DFT results

HSE06 predicts that an Ir atom occupying a Ru lattice site (Ir(Ru)) in CaRuO4 in #141 (1 out of 8) (remark: doubtful: two programs disagree under PBEsol) has a substitution energy of 2.2 eV.
r²SCAN gives the (11-20) surface of HfTi3C2As2 in P3m1 (6.4 Å film) a work function of 4.0 eV.
rVV10 gives N substituting for Se (site 1 of 4) in W2CrSe4Te2 in P3m1 (1 in 16) (remark: doubtful) a total magnetic moment per cell of 0.125 Bohr magnetons and a highest spin moment of any atom of 1.616 Bohr magnetons.
rVV10 gives MgPbSe2 in #12 a theoretical smallest direct gap of 1.168 eV.
r²SCAN gives La3Ga3Ge in #44 a formation energy per atom of -0.8 eV/atom.
r2SCAN+SOC gives BaSr(10-10) in #164 (3.7 Å thin film) (remark: doubtful) a N(E) within ~0.2 eV of E_F of 2.128 states/eV per atom.
MS1 gives Ta4GaTe4S4 in #216 a N(E) within ~0.4 eV of E_F of 0.610 states/eV per atom.
r²SCAN gives a neutral O vacancy (V(O)) (3-fold site) in BaCaRu2O8 in #148 (36 atoms per supercell) a total magnetic moment per cell of 12 Bohr magnetons and a highest spin moment of any atom of 1.000 Bohr magnetons.
LDA gives InGaSSe(100) in #10 (14.2 Å thin film) a work function of 5.3 eV.
OFR2 predicts that MoP2 in #36 has a N(E) within ~0.4 eV of E_F of 0.183 states/eV per atom.
PBEsol+DMFT gives FeB in Cmcm a largest screened d-shell local moment in the paramagnetic phase of 0.791 Bohr magnetons and an instantaneous d-shell moment (maximum over sites) of 1.838 Bohr magnetons.
LDA predicts that KScO2(11-20) in #194 (8.0 Å thin film) has an electron affinity (EA) of 1.2 eV.